First-principles data

amorphous Al2O3 with 7.2 OH/nm², reaction [C6H4N3]* + MoCl5 → Cl* + [C6H4N3]MoCl4 at a full inhibitor layer of benzotriazole (bound by benzotriazole + OH* → C6H4N3* + H2O; 3.6 per nm²), less one molecule per cell,, lateral cell area 1.11 nm², under 10 Pa of gas / transition-state theory on HSE06-D3(BJ)//r2SCAN+rVV10 (remark: not checked against measurements; from a constrained structure, not a true saddle; one patch of a glass that a learned potential made; the slab has a lower form; the true top may be higher; with estimated vibrations) / log10(k/s⁻¹) from the adsorbed state at 400 °C: 1.7
amorphous HfO2 with 6.7 OH per nm², reaction [C4H9S]* + Hf(NMe2)4 → NMe2* + [C4H9S]Hf(NMe2)3 (Hf(NMe2)4 = tetrakis(dimethylamido)hafnium) at a full inhibitor layer of butanethiol (bound by BuSH + OH* → C4H9S* + H2O; 3.3 per nm²), less one molecule per cell,, 1.19 nm² cell, gas at 10 Pa / transition-state theory on rev-vdW-DF2//r2SCAN+rVV10 (remark: not checked against measurements; from a constrained structure, not a true saddle; one patch of a glass that a learned potential made; the products lie above the transition state; the top may be a constrained point on the way into the layer; with estimated vibrations) / log10(k/s⁻¹) from the adsorbed state at 250 °C: 10.3
bare Cu(111), reaction triazole → C2H2N3* + H* (by C-H scission; triazole = 1,2,4-triazole), 0.88 nm² cell, gas at 10 Pa / transition-state theory on rev-vdW-DF2//r2SCAN+rVV10 (remark: this method missed its lab check on sticking probabilities; with estimated vibrations) / log10(k/s⁻¹) from the adsorbed state at 250 °C: 2.4
a-Si2N2O with mixed termination (1.7 NH2 + 3.4 OH + 3.4 NH per nm²), reaction N-H* + HfCl4 → N-HfCl3* + HCl, lateral cell area 1.18 nm², under 10 Pa of gas / transition-state theory on optB88-vdW//r2SCAN+rVV10 (remark: r2SCAN+rVV10 missed its lab check on sticking probabilities; a lower path may exist; includes a surface proton's move; its edge-sharing tetrahedra may be unusually reactive; one patch of a glass that a learned potential made; the slab has a lower form; with estimated vibrations) / log10(k/s⁻¹) from the adsorbed state at 250 °C: -2.9
clean (0001) facet of Ru, reaction [C6H17N2Si]* + Hf(MeCp)2Me(OMe) → Me* + [C6H17N2Si]Hf(MeCp)2(OMe)* (Hf(MeCp)2Me(OMe) = methoxo(methyl)bis(methylcyclopentadienyl)hafnium) at a full inhibitor layer of bis(dimethylamino)dimethylsilane (bound by SiMe2(NMe2)2 → SiC6H17N2* + ½ H2; 1.9 per nm²), lateral cell area 1.57 nm², under 10 Pa of gas / transition-state theory on rev-vdW-DF2//r2SCAN+rVV10 (remark: not checked against measurements; an unconfirmed saddle; with estimated vibrations) / log10(k/s⁻¹) from the adsorbed state at 250 °C: -7.0
clean (110) facet of W, reaction Mo(MeCp)(CO)2(NO) → Mo(MeCp)(CO)(NO)* + CO* (Mo(MeCp)(CO)2(NO) = dicarbonyl(methylcyclopentadienyl)(nitrosyl)molybdenum) at a full inhibitor layer of acetic acid (bound by AcOH → C2H3O2* + ½ H2; 7.4 per nm²), lateral cell area 1.48 nm², under 10 Pa of gas / transition-state theory on optB88-vdW//r2SCAN+rVV10 (remark: not checked against measurements; the inhibitors move aside, over an unknown barrier; with estimated vibrations) / log10(k/s⁻¹) from the adsorbed state at 250 °C: -10.4
amorphous WO3 with an OH density of 4.1 nm⁻², as a model of native W oxide, reaction hexyne → C6H9* + H* (by C-H scission; hexyne = 3-hexyne), lateral cell area 1.46 nm², under 10 Pa of gas / transition-state theory on optB88-vdW//r2SCAN+rVV10 (remark: r2SCAN+rVV10 missed its lab check on sticking probabilities; a lower path may exist; a spin crossing wasn't calculated; its electronic state is in doubt; one patch of a glass that a learned potential made; with estimated vibrations) / log10(k/s⁻¹) from the adsorbed state at 250 °C: -5.7
hydroxylated m-ZrO2(-111), bridging OH coverage 4.5 nm⁻², reaction O-H* + Ru(tmm)(CO)3 → O-Ru(CO)3(tmm·H)* (Ru(tmm)(CO)3 = tricarbonyl(trimethylenemethane)ruthenium) at a full inhibitor layer of aniline (bound by aniline + OH* → C6H6N* + H2O; 2.3 per nm²), less one molecule per cell,, lateral cell area 1.33 nm², under 10 Pa of gas / transition-state theory on HSE06-D3(BJ)//r2SCAN+rVV10 (remark: not checked against measurements; other bonds change too; with estimated vibrations) / log10(k/s⁻¹) from the adsorbed state at 250 °C: 2.0
amorphous TiO2 with 4.1 OH/nm², reaction O-H* + Hf(NMe2)4 → O-Hf(NMe2)3* + HNMe2 (Hf(NMe2)4 = tetrakis(dimethylamido)hafnium) at a full inhibitor layer of butylphosphonic acid (bound by BuPO3H2 + OH* → PC4H10O3* + H2O; 3.4 per nm²), lateral cell area 1.46 nm², under 10 Pa of gas / transition-state theory on rev-vdW-DF2//r2SCAN+rVV10 (remark: not checked against measurements; from a constrained structure, not a true saddle; one patch of a glass that a learned potential made; with estimated vibrations) / log10(k/s⁻¹) from the adsorbed state at 250 °C: -51.4
amorphous SiO2 with 4.1 OH/nm², reaction O-[C3H9Si]* + MoO2Cl2 → O-MoOCl2(O[C3H9Si])* at a full inhibitor layer of hexamethyldisilazane (bound by SiMe3(NHSiMe3) + H* → SiC3H9* + SiC3H11N; 2.8 per nm²), lateral cell area 1.45 nm², under 10 Pa of gas / transition-state theory on HSE06-D3(BJ)//r2SCAN+rVV10 (remark: not checked against measurements; one patch of a glass that a learned potential made; the slab has a lower form; with estimated vibrations) / log10(k/s⁻¹) from the adsorbed state at 400 °C: 0.0
amorphous Ta2O5 with 4.7 OH/nm², reaction RuCp2 → Ru(C5H5)* + C5H5* (RuCp2 = bis(cyclopentadienyl)ruthenium), lateral cell area 1.27 nm², under 10 Pa of gas / transition-state theory on ωB97M-V//r2SCAN+rVV10 (remark: r2SCAN+rVV10 missed its lab check on sticking probabilities; one patch of a glass that a learned potential made; the saddle may be that of another motion; the slab has a lower form; with estimated vibrations) / log10(k/s⁻¹) from the adsorbed state at 250 °C: -14.0
amorphous Si3N4 with 4.3 NH2 and 4.3 NH per 100 Å² of surface, reaction [C11H19O2]* + Ru(EtCp)2 → EtCp* + [C11H19O2]Ru(EtCp) (Ru(EtCp)2 = bis(ethylcyclopentadienyl)ruthenium) at a full inhibitor layer of 2,2,6,6-tetramethyl-3,5-heptanedione (enol) (bound by Hthd + NH2* → C11H19O2* + NH3; 1.7 per nm²), less one molecule per cell,, lateral cell area 1.16 nm², under 10 Pa of gas / transition-state theory on rev-vdW-DF2//r2SCAN+rVV10 (remark: not checked against measurements; crowded by its periodic images; from a constrained structure, not a true saddle; its edge-sharing tetrahedra may be unusually reactive; one patch of a glass that a learned potential made; the reference layer relaxed to a lower form; the slab has a lower form; with estimated vibrations) / log10(k/s⁻¹) from the adsorbed state at 250 °C: -55.8
H-capped germanium (100)-(2×1) surface, one H on each atom of the dimers, reaction Ge2H6 → GeH3* + GeH3*, lateral cell area 1.28 nm², under 10 Pa of gas / transition-state theory on optB88-vdW//r2SCAN+rVV10 (remark: r2SCAN+rVV10 missed its lab check on sticking probabilities; with estimated vibrations) / log10(k/s⁻¹) from the adsorbed state at 250 °C: -9.2
Cu2O(100) with 5.6 bridging OH per nm² (a model of copper's native oxide), reaction O-[C4H12NSi]* + Hf(NMe2)4 → O-Hf(NMe2)3* + [C4H12NSi]NMe2 (Hf(NMe2)4 = tetrakis(dimethylamido)hafnium) at a full inhibitor layer of bis(dimethylamino)dimethylsilane (bound by SiMe2(NMe2)2 + H* → SiC4H12N* + C2H7N; 1.4 per nm²), 1.43 nm² cell, gas at 10 Pa / transition-state theory on rev-vdW-DF2//r2SCAN+rVV10 (remark: not checked against measurements; a higher saddle may lie on the way; an unconfirmed saddle; other bonds change too; with estimated vibrations) / log10(k/s⁻¹) from the adsorbed state at 250 °C: -7.2